| Formula | Functional | Remark | Result |
|---|---|---|---|
| Sb in Cu at 300 °C and +0.4 GPa | PBEsol | positive pressure is hydrostatic tension | Eb(solute–vacancy) 0.468 eV; migration barrier for solute–vacancy exchange 0.454 eV |
| Sb impurity in Ag at 392 °C and −1.5 GPa | VASP (PBE) | positive pressure is hydrostatic tension | Eb(solute–vacancy) 0.289 eV; migration barrier for solute–vacancy exchange 0.476 eV; relaxation volume per solute atom 7.69 Å³; base-10 logarithm of the solute diffusivity D in cm²/s -12.32 |
| Nb impurity in Cu at 550 °C and −0.8 GPa | Our DFT code (LDA) | positive pressure is hydrostatic tension | Eb(solute–vacancy) 0.193 eV; relaxation volume per solute atom 8.28 Å³; attempt frequency 5.53 THz; base-10 logarithm of the solute diffusivity D in cm²/s -14.18 |